Computed values

Crystal & Symmetry & Case & Method & Result \\
\hline
CsCuS & Cmcm & -1.2% uniaxial strain along [010] & DFT-PBEsol & strain-induced change in total energy 0.380 meV/atom; uniaxial stress (tension positive) -0.314 GPa \\
ScTlF$_6$ & R$\bar{3}$, no. 148 & +1.2% uniaxial strain along [0001] & DFT (r2SCAN) & strain-induced change in total energy 0.217 meV/atom; uniaxial stress (tension positive) 0.419 GPa \\
elemental silicon-III & - & +0.5% biaxial strain in the (111) plane & hybrid DFT (HSE06) & strain-induced change in total energy 0.552 meV/atom; average in-plane normal stress (+ tensile, − compressive) 1.037 GPa \\
Rb2YScSe4 & P2/m & -1.2% uniaxial strain along [001] & PET-OMAD-S (machine-learned potential) & strain-induced change in total energy 0.771 meV/atom; uniaxial stress (tension positive) -0.741 GPa \\
Ga3VO7 & R3m & +1% biaxial strain in the (11-20) plane & DFT (r2SCAN) & strain-induced change in total energy 1.749 meV/atom; average in-plane normal stress (+ tensile, − compressive) 2.369 GPa \\
3R-MoS2 & R3m & -0.8% biaxial strain in the (0001) plane & CHGNet 0.3.0+D3(BJ) (machine-learned potential) & strain-induced change in total energy 1.911 meV/atom; average in-plane normal stress (+ tensile, − compressive) -1.995 GPa \\
HfK$_2$Cl$_2$I$_4$ & C2/m, no. 12 & +2.4% uniaxial strain along [001] & DFT (r2SCAN) & strain-induced change in total energy 1.260 meV/atom; uniaxial stress (tension positive) 0.425 GPa \\
wurtzite zinc monoxide & - & +1% uniaxial strain along [11-20] & PET-OMat-S (machine-learned potential) & strain-induced change in total energy 0.483 meV/atom; uniaxial stress (tension positive) 1.202 GPa \\
c-boron nitride & - & +1.6% biaxial strain in the (110) plane & DFT (r2SCAN) & strain-induced change in total energy 9.058 meV/atom; average in-plane normal stress (+ tensile, − compressive) 15.65 GPa \\
CoPdO$_2$ delafossite & - & +0.8% biaxial strain in the (10-10) plane & PET-OMat-S (machine-learned potential) & strain-induced change in total energy 1.652 meV/atom; average in-plane normal stress (+ tensile, − compressive) 3.192 GPa \\
Cs5AgCl4 & I4/mmm & -1.6% uniaxial strain along [001] & DFT (r2SCAN) & strain-induced change in total energy 1.080 meV/atom; uniaxial stress (tension positive) -0.499 GPa \\
ordered AlP$_{0.8}$As$_{0.2}$ & I$\bar{4}$m2, no. 119 & -1.2% uniaxial strain along [100] & MS-B86bl & strain-induced change in total energy 1.274 meV/atom; uniaxial stress (tension positive) -1.583 GPa \\
SC16 GaAs & Pa-3 & +1% uniaxial strain along [001] & SevenNet-l3i5 (machine-learned potential) & strain-induced change in total energy 0.503 meV/atom; uniaxial stress (tension positive) 0.738 GPa \\
Cu$_7$Si & Fm$\bar{3}$m, no. 225 & +1% uniaxial strain along [110], other dimensions held & PET-OMAD-S (machine-learned potential) & strain-induced change in total energy 0.796 meV/atom; uniaxial stress (tension positive) 2.219 GPa \\
delafossite AgAlO2 & R-3m & +0.8% biaxial strain in the (0001) plane & rVV10 & strain-induced change in total energy 1.383 meV/atom; average in-plane normal stress (+ tensile, − compressive) 2.695 GPa \\
HgCd$_2$Mg$_2$SeTe$_4$ & Cm, no. 8 & -3% biaxial strain in the (010) plane & DFT-PBEsol & strain-induced change in total energy 11.32 meV/atom; average in-plane normal stress (+ tensile, − compressive) -1.825 GPa \\